DFT results

Calculations on Ga6BiPO14 in R3m with HSE06 (remark: doubtful: it includes the strain energy of another functional's geometry) yield a ΔH_mix relative to Ga3PO7 (R3m) and Ga3BiO7 (R3m) of 25.42 meV/atom.